Calculated properties

Calculations on the transition state for protolytic elimination of CH$_{4}$ from Ga(CH$_{3}$)$_{3}$ + CH$_{3}$C(O)OH to form Ga(CH$_{3}$C(O)O)(CH$_{3}$)$_{2}$ in the gas phase (on the singlet potential energy surface) with ωB97X-D3(BJ) yield a Ga-C distance (breaking bond) of 2.17 Å, a Ga-C Mayer bond order (breaking bond) of 0.59, a H-O distance (breaking bond) of 1.22 Å, a H-O Mayer bond order (breaking bond) of 0.47, a Ga-O distance (forming bond) of 2.00 Å and a Ga-O Mayer bond order (forming bond) of 0.51. Calculations on the vapor-phase ligand metathesis of GaH$_{2}$(C$_{2}$H$_{5}$) with AlH$_{3}$ giving GaH$_{3}$ and AlH$_{2}$(C$_{2}$H$_{5}$) with ωB97X-D3(BJ) yield a Ga-C distance (reacting bond in the first reactant) of 1.97 Å, a Ga-C Mayer bond order (reacting bond in the first reactant) of 1.01, a Hirshfeld charge on the Ga in the first reactant of 0.42 e, a Al-H distance (reacting bond in the second reactant) of 1.59 Å, a Al-H Mayer bond order (reacting bond in the second reactant) of 0.95 and a Hirshfeld charge on the Al in the second reactant of 0.49 e. With ωB97X-D3(BJ), we obtain for the Ga(CH$_{3}$)$_{2}$Cl + HCl → Ga(CH$_{3}$)Cl$_{2}$ + CH$_{4}$ protolysis transition state in the gas phase (on the singlet potential energy surface) a Ga-C distance (breaking bond) of 2.08 Å, a Ga-C Mayer bond order (breaking bond) of 0.73, a H-Cl distance (breaking bond) of 1.50 Å, a H-Cl Mayer bond order (breaking bond) of 0.55, a Ga-Cl distance (forming bond) of 2.48 Å and a Ga-Cl Mayer bond order (forming bond) of 0.46.